Computed values

* amorphous In-Zn oxide (In:Zn = 1:2), Zn atom (bonded to 4 O at 1.92 to 2.11 Å), defect-free, quenched sample 3: r2SCAN with semicore states (remark: such values missed their lab check; a learned potential made the glass) quadrupole coupling C_Q of ⁶⁷Zn -25.3 MHz
* the gas-phase protolysis PtCl2(CO)2 + CH3SH → Pt(CH3S)Cl(CO)2 + HCl: ωB97M-V on a saddle from the learned potential OrbMol-v2 (remark: not checked against measurements; DFT didn't confirm this saddle) transition-state electronic energy relative to the separated reactants (singlet path) 38.5 kJ/mol